Calculated properties

Task: estimate the MACE-MPA-0+D3(BJ) (machine-learned potential) result for ordered Ge<sub>0.5</sub>Si<sub>0.5</sub>O<sub>2</sub> (space group Cmmm) (-1% uniaxial strain along [100]).
Answer: strain energy E<sub>s</sub> 1.338 meV atom⁻¹ and applied uniaxial stress (σ > 0 for tension) -4.936 GPa

Task: estimate the PBE result for C<sub>2</sub>MoN<sub>4</sub>NbTa<sub>4</sub> (space group P3m1).
Answer: formation energy per atom -0.8 eV per atom

Task: estimate the GFN1-xTB (tight binding) result for Ga2AlAs3 (space group P3m1) (+2.4% biaxial strain in the (0001) plane, other dimensions held).
Answer: strain energy E<sub>s</sub> 10.67 meV atom⁻¹ and mean biaxial stress (tension positive) 2.937 GPa

Q: What does PET-OMAD-S (machine-learned potential) give for Al<sub>4</sub>N<sub>3</sub>P (space group P-43m) (remark: without LO-TO splitting)?
A: The maximum zone-center phonon frequency (no LO-TO splitting) is 568 cm-1.